Calculated properties

When the point defect Zn_Ga (site 3 of 4) in Ga4AlP2Sb3 in #160 (site fraction 1/16) is calculated with DFT-PBEsol, the ΔE_sub is 0.16 eV. When the point defect Ru_Nb in bcc Nb (site fraction 1/32) is calculated with DFT-HSE06 (remark: doubtful: it includes the strain energy of another functional's geometry), the ΔE_sub is -1.36 eV. When the point defect Mg_Al in AgAlSSe in #24 (site fraction 1/8) is calculated with DFT-PBEsol, the ΔE_sub is 0.60 eV. When the point defect Cd_In (3-fold site) in In2S in #166 (site fraction 1/16) is calculated with DFT-r2SCAN, the ΔE_sub is -0.21 eV. When the point defect Pb_Sn in MgAg2Sn in #123 (site fraction 1/8) is calculated with DFT-r2SCAN, the ΔE_sub is 0.24 eV. We ran PET-MAD-S 1.6 (machine-learned potential) on the point defect Se_S (next to 1 Cd and 3 Hg) in MgCdHg6S8 in #111 (site fraction 1/16) and found that its ΔE_sub is 0.03 eV. When the point defect Si_Ru in B20 RuGe (site fraction 1/16) is calculated with DFT-r2SCAN, the ΔE_sub is 1.95 eV. We ran optPBE-vdW on the point defect N_C (site 1 of 2) in Nb2TiC3 in #12 (site fraction 1/18) (remark: doubtful: it includes the strain energy of another functional's geometry) and found that its ΔE_sub is -1.38 eV. We ran DFT (LDA) on the point defect Ti_Mg in wurtzite MgTe in #186 (site fraction 1/24) (remark: doubtful: it includes the strain energy of another functional's geometry) and found that its ΔE_sub is 2.23 eV. We ran DFT-HSE06 on the point defect Sc_Ti (site 3 of 3) in Ti3CrAl2C2 in #156 (site fraction 1/12) and found that its ΔE_sub is 0.90 eV. When As substituting for Si (site 1 of 3) in Fe4TiSi3 in P4/mmm (1 in 12) is calculated with DFT-HSE06, the ΔE_sub is 2.98 eV. When the point defect Al_Ge (site 4 of 8) in SnGe8C in #8 (site fraction 1/24) is calculated with DFT-r2SCAN, the ΔE_sub is 0.30 eV. We ran DFT-r2SCAN on the point defect Br_P in hexagonal GaP (site fraction 1/18) and found that its ΔE_sub is 2.62 eV. We ran DFT-HSE06 on the point defect O_Cl (site 1 of 2) in Rb2VF2Cl4 in #12 (site fraction 1/16) and found that its ΔE_sub is -0.01 eV. We ran r2SCAN-L on the point defect Pt_Rh in Mg2RhBiO6 in #146 (site fraction 1/4) (remark: doubtful: it includes the strain energy of another functional's geometry) and found that its ΔE_sub is 1.01 eV. When Cr substituting for Mo in Ti2MoPd in P4/mmm (1 in 8) is calculated with MS0 (remark: doubtful: it includes the strain energy of another functional's geometry), the ΔE_sub is 0.54 eV. When Mn substituting for Ag in LaAgO in P4/nmm (1 in 8) is calculated with OFR2 (remark: doubtful: it includes the strain energy of another functional's geometry), the ΔE_sub is 1.09 eV. When the point defect Mn_Os (site 2 of 2) in OsSi2 in #64 (site fraction 1/8) is calculated with r2SCAN+rVV10 (remark: doubtful: it includes the strain energy of another functional's geometry), the ΔE_sub is 0.77 eV. We ran DFT-r2SCAN on Al substituting for Pt (next to 6 Pt and 6 Rh) in Rh5Pt7 in C2/m (1 in 21) and found that its ΔE_sub is -2.69 eV. When Hg substituting for Zn (site 2 of 2) in MgCd2Zn2O5 in Cm (1 in 6) is calculated with WC (remark: doubtful: it includes the strain energy of another functional's geometry), the ΔE_sub is 2.28 eV. We ran DFT-PBEsol on the point defect Na_Rb (8-fold site) in Rb4CdCl6 in #167 (site fraction 1/16) and found that its ΔE_sub is 0.76 eV. When Na substituting for Ti in B2 TiRu in Pm-3m (1 in 16) is calculated with DFT-PBEsol, the ΔE_sub is 3.84 eV. We ran r2SCAN-L on Hf substituting for Ti in TiW2 in Fd-3m (1 in 8) and found that its ΔE_sub is -0.63 eV. When the point defect Ga_Fe (site 1 of 2) in Cs7Fe4F15 in #14 (site fraction 1/8) is calculated with DFT-PBEsol, the ΔE_sub is -0.70 eV.